Calculated properties

HSE run on isolated Sn impurity in HfO₂ at Δμ(O) = −3 eV finished: thermodynamic trap depth for the first electron = 0.812 eV, optical trap energy of the first electron = 2.05 eV, U value of the defect = -0.352 eV, binding energy (BE) = 0.000 eV
r2SCAN+rVV10 run on lithium niobium selenide (Li₃NbSe₄) [P4̄3m] finished: calculated bandgap energy = 2.5 eV
r2SCAN+rVV10 run on VIr [Pmma] finished: atomisation energy per atom = 6.80 eV per atom
r2SCAN+rVV10 run on TlCuBeSe2 [Pmc21] finished: density = 7.34 g/cc, E_hull (compound itself excluded from the hull) = 143 meV per atom, atomisation energy per atom = 3.58 eV per atom